Simulation summary

| Formula | System | Functional | Remark | Initial-state Ga 1s binding-energy shift (relative to its element's mean in the defect-free film) [eV] | Initial-state Ga 1s binding-energy shift (relative to the same atom without the defect) [eV] |
|---|---|---|---|---|---|
| amorphous InGaZnO4 | Ga atom (bonded to 5 O; 3.57 Å from the defect) at interstitial H (charge -1; as H on metal; nearest metals Ga at 1.9 Å, In at 1.9 Å, Ga at 3.2 Å, Ga at 3.2 Å and Ga at 3.4 Å) | r²SCAN | not checked against measurements; a learned potential made the glass; usually not the lowest form at this charge; includes a lasting rearrangement of the glass; without the cell's charged background, about 0.2 eV higher per unit of positive charge; with the core hole its sign may differ | -0.12 | -0.03 |